| compound | space group | case | functional | remark | result |
|---|---|---|---|---|---|
| 1T-HfS2 | P-3m1 | at 6 GPa | PBEsol on HSE06 bands + spin-orbit coupling | doubtful | μe,∥c (300 K) 20.58 cm² V⁻¹ s⁻¹ |
| GaN₂Y | P4̄m2, tetragonal | - | PBEsol on HSE06 bands + spin-orbit coupling | - | μe,∥c (300 K) 649.9 cm² V⁻¹ s⁻¹; directionally averaged hole mobility at 300 K 43.53 cm² V⁻¹ s⁻¹; mobility of holes parallel to the basal plane at T = 300 K 32.26 cm² V⁻¹ s⁻¹; 300 K hole mobility along the crystallographic c axis 66.06 cm² V⁻¹ s⁻¹; μp (∥ stress, 300 K) 32.26 cm² V⁻¹ s⁻¹; mean transverse hole mobility μh (⊥ loading axis, T = 300 K) 49.16 cm² V⁻¹ s⁻¹ |